Calculated properties

Q: What does r2SCAN+rVV10 give for ZnInAsTe (space group I212121)?
A: The pressure coefficient of the mean refractive index is -22.49 10⁻³ per GPa, the stress-optical constant C_max is 23.02 per TPa, the maximum M_2 (longitudinal acoustic mode) is 41.70 10⁻¹⁵ s³/kg and the maximum n⁷p²/(ρv) for Brillouin scattering is 796.5 10⁻⁹ m² s/kg.

Q: What does r2SCAN+rVV10 give for hexagonal Bi2Ge3O9 (space group #176)?
A: The pressure coefficient of the mean refractive index is 10.90 10⁻³ per GPa, the stress-optical constant C_max is 5.40 per TPa, the maximum M_2 (longitudinal acoustic mode) is 6.33 10⁻¹⁵ s³/kg and the maximum n⁷p²/(ρv) for Brillouin scattering is 234.4 10⁻⁹ m² s/kg.

Task: estimate the r2SCAN+rVV10 result for zinc-blende GaP.
Answer: pressure coefficient of the mean refractive index -8.90 10⁻³ per GPa, stress-optical constant C_max 19.1 per TPa, maximum M_2 (longitudinal acoustic mode) 16.89 10⁻¹⁵ s³/kg and maximum n⁷p²/(ρv) for Brillouin scattering 41.8 10⁻⁹ m² s/kg

Q: What does r2SCAN+rVV10 give for cubic Mg4Se3S (space group #215)?
A: The pressure coefficient of the mean refractive index is 1.28 10⁻³ per GPa, the stress-optical constant C_max is 8.64 per TPa, the maximum M_2 (longitudinal acoustic mode) is 0.24 10⁻¹⁵ s³/kg and the maximum n⁷p²/(ρv) for Brillouin scattering is 13.5 10⁻⁹ m² s/kg.

Task: estimate the r2SCAN+rVV10 result for Cu2MgSiTe4 (space group I-42m).
Answer: pressure coefficient of the mean refractive index -7.65 10⁻³ per GPa, stress-optical constant C_max 57.5 per TPa, maximum M_2 (longitudinal acoustic mode) 44.77 10⁻¹⁵ s³/kg and maximum n⁷p²/(ρv) for Brillouin scattering 92.5 10⁻⁹ m² s/kg

Task: estimate the r2SCAN+rVV10 result for monoclinic Ga2GeO5 (space group #14).
Answer: pressure coefficient of the mean refractive index 0.54 10⁻³ per GPa, stress-optical constant C_max 5.81 per TPa, maximum M_2 (longitudinal acoustic mode) 0.78 10⁻¹⁵ s³/kg and maximum n⁷p²/(ρv) for Brillouin scattering 20.5 10⁻⁹ m² s/kg

Q: What does r2SCAN give for tetragonal BeInGaSe4 (space group #82)?
A: The pressure coefficient of the mean refractive index is 12.12 10⁻³ per GPa, the stress-optical constant C_max is 23.4 per TPa, the maximum M_2 (longitudinal acoustic mode) is 16.71 10⁻¹⁵ s³/kg and the maximum n⁷p²/(ρv) for Brillouin scattering is 491.6 10⁻⁹ m² s/kg.

Task: estimate the r2SCAN+rVV10 result for CuHgSeI (space group Pna21).
Answer: pressure coefficient of the mean refractive index 8.12 10⁻³ per GPa, stress-optical constant C_max 43.9 per TPa, maximum M_2 (longitudinal acoustic mode) 23.80 10⁻¹⁵ s³/kg and maximum n⁷p²/(ρv) for Brillouin scattering 461.8 10⁻⁹ m² s/kg

Q: What does r2SCAN+rVV10 give for cubic MgZn3O4 (space group #221)?
A: The pressure coefficient of the mean refractive index is -2.89 10⁻³ per GPa, the stress-optical constant C_max is 3.50 per TPa, the maximum M_2 (longitudinal acoustic mode) is 1.78 10⁻¹⁵ s³/kg and the maximum n⁷p²/(ρv) for Brillouin scattering is 48.3 10⁻⁹ m² s/kg.

Task: estimate the PBEsol result for triclinic VSb3O7 (space group #2).
Answer: pressure coefficient of the mean refractive index 62.32 10⁻³ per GPa, stress-optical constant C_max 19.97 per TPa, maximum M_2 (longitudinal acoustic mode) 127.21 10⁻¹⁵ s³/kg and maximum n⁷p²/(ρv) for Brillouin scattering 1680.8 10⁻⁹ m² s/kg

Task: estimate the r2SCAN+rVV10 result for Dy2TeSe2 (space group Pnma).
Answer: pressure coefficient of the mean refractive index 29.76 10⁻³ per GPa, stress-optical constant C_max 22.02 per TPa, maximum M_2 (longitudinal acoustic mode) 95.41 10⁻¹⁵ s³/kg and maximum n⁷p²/(ρv) for Brillouin scattering 3146.9 10⁻⁹ m² s/kg

Q: What does r2SCAN+rVV10 give for orthorhombic InAl2P3 (space group #44)?
A: The pressure coefficient of the mean refractive index is -4.85 10⁻³ per GPa, the stress-optical constant C_max is 17.84 per TPa, the maximum M_2 (longitudinal acoustic mode) is 6.87 10⁻¹⁵ s³/kg and the maximum n⁷p²/(ρv) for Brillouin scattering is 9.1 10⁻⁹ m² s/kg.

Task: estimate the r2SCAN+rVV10 result for monoclinic Pb2B2O5 (space group #14).
Answer: pressure coefficient of the mean refractive index 16.18 10⁻³ per GPa, stress-optical constant C_max 21.41 per TPa, maximum M_2 (longitudinal acoustic mode) 22.64 10⁻¹⁵ s³/kg and maximum n⁷p²/(ρv) for Brillouin scattering 382 10⁻⁹ m² s/kg

Q: What does r2SCAN+rVV10 give for InGeSe3 (space group R-3)?
A: The pressure coefficient of the mean refractive index is 73.00 10⁻³ per GPa, the stress-optical constant C_max is 101.85 per TPa, the maximum M_2 (longitudinal acoustic mode) is 1197.11 10⁻¹⁵ s³/kg and the maximum n⁷p²/(ρv) for Brillouin scattering is 3666 10⁻⁹ m² s/kg.